Simulation summary

c-elemental silicon, B$_\text{Si}$-Ni$_\text{i}$, charge 0, spin 1/2, about Cs symmetry, nucleus: Ni with 1 B at 2.10 Å and 7 Si at 2.44 to 2.77 Å, part of the defect and with the most spin; PBEsol on HSE06 geometries (remark: transition-metal guests' couplings missed their lab check; another electronic state than HSE06's; the orbital term is left out, and may be large); ⁶¹Ni anisotropic hyperfine interaction constant b (A$_{∥}$ = a + 2b): -6.01 MHz